First-principles data

At the r2SCAN on r2SCAN+rVV10 geometries level, a surface Ni atom (bonded to 5 Si, and to C and Al of the adsorbate; 0.2 Å above the adsorbate-free surface's top heavy atom) beside intact adsorbed AlMe3 on bare NiSi (010) substrate (Pnma axes, b < a, c) (surface coverage 0.89 nm⁻²) (remark: the thin slab distorts; the surface is metastable, as it has a lower form; at best metastable, as a reacted form is lower) shows a ground-state partial charge on Ni from Bader analysis of -0.24 e and a final-state Bader charge of Ni, including the core-hole charge of 0.10 e.
At the r2SCAN on r2SCAN+rVV10 geometries level, a surface Ni atom (bonded to 6 Al and 4 Ni, and to C of the adsorbate; level with the adsorbate-free surface's top heavy atom; Ni-Al 2.47 to 2.56 Å, Ni-Ni 2.83 to 2.92 Å, Ni-adsorbate C 1.94 Å) beside reacted W(CO)6 (split into C5O5W (on Al and Ni) and CO (on Ni)) on clean NiAl(110) (surface coverage 1.08 nm⁻²) (remark: other products may be lower) shows a ground-state partial charge on Ni from Bader analysis of -1.18 e and a final-state Bader charge of Ni, including the core-hole charge of -0.53 e.
At the DFT (r2SCAN) level, vacancy-mediated nickel diffusion in hafnium nitride [Fm-3m] (on the Hf sublattice, in a pair with one Hf vacancy) shows a q_Bader(Ni) at the transition state of 0.23 e, a magnetic moment of Ni at the transition state of 0.0 Bohr magnetons, a transition-state relaxation volume of 2.1 Å³, a nearest nickel-nitrogen distance at the transition state of 1.96 angstrom and a nearest nickel-hafnium distance at the transition state of 2.55 angstrom.
At the DFT (r2SCAN) level, a single interstitial Ni atom in a-CaMgSi2O6 (net charge +1, mean of the cells) (remark: a learned potential made the glass) shows a Bader charge of Ni at the migration saddle point of 0.68 e, a N↑ − N↓ at the saddle point of migration of 1 Bohr magnetons, a nearest-neighbour distance of Ni at the migration saddle point of 1.92 angstrom and a saddle-point strain energy of the amorphous network during migration of 1.69 eV.
According to DFT (r2SCAN), an extra Ni atom in hydrogenated amorphous silicon carbonitride (SiCN:H) with 39% H (charge 0, mean over cells) (remark: the glass is a bond-switching model; a saddle is unconfirmed) has a Bader charge of Ni at the migration saddle point of 0.09 e, a N↑ − N↓ at the saddle point of migration of 0 Bohr magnetons, a nearest-neighbour distance of Ni at the migration saddle point of 1.65 angstrom and a saddle-point strain energy of the amorphous network during migration of 0.99 eV.
According to DFT (r2SCAN), Ni interstitial in hydrogenated amorphous silicon nitride (a-SiN:H, 20 at.% H) (net charge +1, mean of the cells) (remark: the glass is a bond-switching model) has a Bader net charge q_B of Ni at the initial site of the migration path of 0.63 e, a total magnetic moment in the initial state of migration of 1 Bohr magnetons, a nearest-neighbor distance of Ni in the initial state of migration of 1.78 angstrom and a strain energy of the glass in the initial state of migration of 0.79 eV.